With PBEsol ΔSCF on r2SCAN+rVV10 geometries, we obtain for a W atom (in CH3F4W; bonded to 4 F and C, and to O of the surface) of the adsorbed product of the step O-WF5* + AlMe3 → O-WMeF4* + AlMe2F (earlier: WF6 binds at O-H and loses F as HF) on (101)-oriented α-cristobalite SiO2 with a single-silanol surface concentration of 4.9 × 10¹⁴ cm⁻² (coverage 0.61 per nm²) (remark: not checked against measurements; the product may have lower forms; less sure, as electrons probably drifted into a level that the hole pulls down; less sure for a transition metal in a compound) a W 4f7/2 core-level shift with respect to W bound to 6 F atoms in gaseous WF6 of -2.66 eV.

With RPBE ΔSCF on r2SCAN+rVV10 geometries, we obtain for a W atom (in Cl4W; bonded to 4 Cl, and to 4 W of the surface) of reacted WCl6 (split into Cl4W (on W) and 2 × Cl (on W)) on bare W(110) (coverage 0.88 per nm²) (remark: not checked against measurements; other products may be lower; less sure for a transition metal in a compound) a W 4f7/2 BE shift from W with 6 bonded Cl neighbors in WCl6 vapor (WF of the adsorbate-free surface added) of -6.32 eV.

With PBEsol ΔSCF on r2SCAN+rVV10 geometries, we obtain for a W atom (in F5W; bonded to 5 F, and to O of the surface) of the adsorbed product of the step WF6 → WF5* + F* on bare wurtzite ZnO(10-10) (coverage 0.75 per nm²) (remark: not checked against measurements; the product may have lower forms; less sure, as electrons probably drifted into a level that the hole pulls down; less sure for a transition metal in a compound) a W 4f7/2 core-level shift with respect to W bound to 6 F atoms in gaseous WF6 of -3.94 eV.